Calculated properties

rhombohedral K4 O8 Tl1 Y3 (R-3m, #166) / r²SCAN / electron effective mass: 0.42 electron masses
BePtF6 (R-3) / r²SCAN / electron effective mass: 5.90 electron masses
orthorhombic Cs2 Ge2 O6 Zn1 (C2221, #20) / r²SCAN / electron effective mass: 0.40 electron masses
monoclinic technetium tetrabromide (P2/c, #13) / r²SCAN+rVV10 / electron effective mass: 3.00 electron masses
orthorhombic Cl1 O8 Si2 Sm3 (Pnma, #62) / r²SCAN / electron effective mass: 1.10 electron masses
CaSbF5 (Pbcm) / r²SCAN / electron effective mass: 0.91 electron masses
orthorhombic As4 K7 Ta1 (Pmn21, #31) / r²SCAN+rVV10 / electron effective mass: 2.40 electron masses
monoclinic Cd1 O4 Rb2 Th1 (P2/m, #10) / r²SCAN / electron effective mass: 0.38 electron masses
rhombohedral Cd2 Mn1 O6 Pu1 (R-3, #148) / r²SCAN+U / electron effective mass: 2.00 electron masses
monoclinic I2 Li1 O8 V1 (P21/c, #14) / r²SCAN / electron effective mass: 3.90 electron masses
orthorhombic Ba3 Br1 Ga1 S4 (Pnma, #62) / r²SCAN+rVV10 / electron effective mass: 0.66 electron masses
monoclinic Be1 Mg1 S2 (Cm, #8) / r²SCAN / electron effective mass: 0.48 electron masses
monoclinic Fe1 O7 P2 (Cc, #9) / r²SCAN+U / electron effective mass: 15.00 electron masses
triclinic Cl6 H1 Np1 (P-1, #2) / r²SCAN+rVV10 / electron effective mass: 22.00 electron masses
triclinic Ba2 Ga1 H1 O14 P4 (P-1, #2) / r²SCAN / electron effective mass: 0.52 electron masses
praseodymium stannate pyrochlore / r²SCAN / electron effective mass: 0.35 electron masses